ordered Ga0.625Al0.375Se in P3m1, no. 156, neutral point defect v_Al (site 1 of 3), relative to the pure elements, supercell of 48 atoms by PBE+D3(BJ) => energy of formation 2.36 eV
K2NiF4-type Ba2O4Pb by SevenNet-0 (machine-learned potential) => E_form -2.04 eV atom⁻¹
Cd3Hg2S2Te3 in Cm, no. 8 by DFT-LDA => volume 29.1 Å3/atom
HfO2S2Zr in Cmmm, no. 65 by SevenNet-0 (machine-learned potential) => E_form -2.38 eV atom⁻¹
Nb2O8VW in Cmm2, no. 35 by GGA-PBEsol (remark: not the ground state) => average DOS within approximately ±0.4 eV of the Fermi level 0.385 states/eV per atom, near-E_F spin polarization 12.27 %, Voigt–Reuss–Hill shear modulus 109.4 GPa, VRH Young's modulus 287.1 GPa, maximum local spin moment 1.228 Bohr magnetons, Hill-averaged Poisson ratio 0.313
HfO2 in P42/nmc, (100) surface, 5.4 Å film by HSE03 => valence band maximum below the vacuum level 5.36 eV
SnSiC2 in I-42d by GGA-PBE (remark: without LO-TO splitting) => ω_max(Γ) 781 cm-1
Li2ZrRh4Bi in R-3m, neutral Li-on-Zr antisite, 32-atom cell by GGA-PBE => mean outward displacement of first-shell atoms from the defect site -0.020 Å, largest displacement magnitude among host-lattice atoms 0.052 Å
LaSbTe in P4/nmm, (101) surface, 7.9 Å film by GGA-PBE (remark: doubtful: it includes the strain energy of another functional's geometry) => surface energy per unit area 0.51 J m⁻²
C, sheet by PBE+D4 => vacuum work function 4.26 eV
GeSb4Se8Sn, nanosheet by GGA-PBEsol => calculated energy of the lowest unoccupied state relative to the highest occupied state 0.000 eV
CGeSi2 in Pmn21, no. 31 by DFT-LDA => a-axis length 3.363 Å, b 7.118 Å, lattice constant c 4.838 Å, density ρ 4.037 g/cm3, average distance from each atom to its closest neighbor 2.005 Å, min. internuclear distance 1.899 Å
RuIr in C2/m, (100) surface, 4.4 Å film by GGA-PBEsol => calculated electronic band gap 0.00 eV
InN4Sc2Y(100) surface in I-4m2, no. 119, film thickness 9.2 Å by GGA-PBEsol => electron affinity 2.78 eV
N3Sc2Y(001) surface in Immm, no. 71, film thickness 9.8 Å by GGA-PBE => electron affinity 3.46 eV
α-AuTi3(111) surface, film thickness 13.9 Å by r2SCAN meta-GGA => surface energy per unit area 1.98 J m⁻²
PbCdTe2 in R-3m by PET-OMat-S (machine-learned potential) => volume 32.0 Å3/atom
NbIrGe in Pnma, (010) surface, 3.9 Å film by GGA-PBE => average DOS within approximately ±0.2 eV of the Fermi level 0.904 states/eV per atom
ordered Ta0.2Nb0.8N in P-6m2, no. 187, point defect S_N (site 1 of 3), 1 out of 20 by GGA-PBE (remark: doubtful: it includes the strain energy of another functional's geometry) => substitution energy E_sub 2.17 eV
S6Sn2Zr in C2/m, no. 12, nanosheet, 1 ML by MACE-MPA-0+D3(BJ) (machine-learned potential) => cleaving energy 0.42 J m⁻²
beta-MoSi2 in P6222, neutral Mo vacancy, 27-atom cell, Si-rich by MACE-MPA-0 (machine-learned potential) => energy of formation 1.45 eV
2H-CSi(10-10) surface in P63mc, no. 186, 10.7 Å thick hydrogen-passivated film by r2SCAN+D4 => electron affinity 1.99 eV
AgBaNiP2 in I-4m2, no. 119 by MACE-MPA-0 (machine-learned potential) (remark: doubtful: it relaxed to a cell whose proportions differ from the given one's by over 8%) => volume 21.0 Å3/atom
CdSSeTe2Zn3 in Cm, no. 8 by GGA-PBE => average bond length from Se to its 4 closest atoms 2.568 Å, average bond length from S to its 4 closest atoms 2.470 Å
CdHg3MgTe6Zn in P1, no. 1 by GGA-PBE (remark: doubtful: it includes the strain energy of another functional's geometry) => E_form -0.33 eV atom⁻¹
Al2Au3GaTe6 in Cm, no. 8 by GGA-PBEsol => average DOS within approximately ±0.4 eV of the Fermi level 0.265 states/eV per atom, E_mix (ref. AuGaTe2 and AuAlTe2, both R3m) -2.092 meV/atom
D023 Al3Hf(100) surface, film thickness 3.9 Å by GGA-PBE (remark: doubtful: it includes the strain energy of another functional's geometry) => surface energy per unit area 1.76 J m⁻²
GaInSSe in R3m, no. 160 by HSE06@PBE => calculated minimum direct energy gap 1.056 eV
B1 HfN(001) surface, film thickness 6.7 Å by r2SCAN meta-GGA => vacuum work function 2.06 eV [observed: HfN (Fm-3m): work function = 3.7 eV]
AlLaO3 in Imma, no. 74, neutral point defect v_O (site 1 of 2), relative to the pure elements, supercell of 40 atoms by r2SCAN meta-GGA (remark: doubtful: it includes the strain energy of another functional's geometry) => energy of formation 6.87 eV
Ga3P2As in I-4m2, (100) surface, 3.9 Å film by HSE06@PBE => calculated minimum direct energy gap 2.495 eV
RbLuF₄ in R-3m, #166, rubidium-site potassium, 1 in every 4 substituted by HSE06@PBE => calculated maximum bandgap in the neighbourhood of the Fermi energy 9.339 eV, calculated energy of the lowest unoccupied state relative to the highest occupied state 9.339 eV